rev-vdW-DF2 gives Bi2CO3F4 (Ama2, #40) a net magnetic moment μ of 0.00 μB/atom. HSE gives Ba2BiNbO6 (R-3) a net magnetic moment μ of 0.00 μB/atom. r²SCAN gives Ti2Fe2Ir2ZnSi (P-4m2) a net magnetic moment μ of 0.00 μB/atom. r²SCAN predicts that CaNd2NS2 (P-3m1) (remark: 4f moments left out) has a net magnetic moment μ of 0.00 μB/atom.